When ScBr$_{2}$I (C2/m) is calculated with PET-OMat-S+D3(BJ) (machine-learned potential), the ΔH$_{f}$ is -1.88 eV per atom.
We ran optB88-vdW on ordered Hf$_{0.75}$Zr$_{0.25}$N (C2/c) (remark: doubtful: it includes the strain energy of another functional's geometry) and found that its ΔH$_{f}$ is -2.15 eV per atom.
When In$_{2}$BiSbO$_{8}$ (Immm) is calculated with LDA (remark: doubtful: it includes the strain energy of another functional's geometry), the ΔH$_{f}$ is -1.64 eV per atom.
When LaPt$_{4}$Ga$_{6}$ (P$\bar{6}$m2) is calculated with SevenNet-0 (machine-learned potential), the ΔH$_{f}$ is -0.80 eV per atom.
We ran WC on Ba$_{2}$Pd$_{2}$Se$_{3}$S (Pm) and found that its ΔH$_{f}$ is -1.27 eV per atom.
When CoNi$_{3}$Cu$_{2}$ (P4mm) is calculated with r2SCAN+rVV10 (remark: doubtful: it includes the strain energy of another functional's geometry), the ΔH$_{f}$ is 0.06 eV per atom.
When Au$_{3}$Sn$_{2}$Sb (C2/c) is calculated with MS-B86bl (remark: doubtful: it includes the strain energy of another functional's geometry), the ΔH$_{f}$ is -0.17 eV per atom.
When Ba$_{3}$Pd$_{2}$Ga$_{2}$ (Immm) is calculated with PBEsol, the ΔH$_{f}$ is -0.52 eV per atom.
We ran HSE06 on Rb2Pt3S4 (Fmmm) (remark: doubtful: it includes the strain energy of another functional's geometry) and found that its ΔH$_{f}$ is -0.90 eV per atom.
When IrAl$_{3}$ (Pnma) is calculated with r²SCAN (remark: doubtful: it relaxed to a cell whose proportions differ from the given one's by over 8%), the ΔH$_{f}$ is -0.74 eV per atom.
When Y$_{2}$AgSn (P4/mmm) is calculated with HSE06, the ΔH$_{f}$ is -0.59 eV per atom.
We ran PET-OMAD-S (machine-learned potential) on HgAl$_{2}$Te$_{2}$Se$_{2}$ (P1) and found that its ΔH$_{f}$ is -0.49 eV per atom.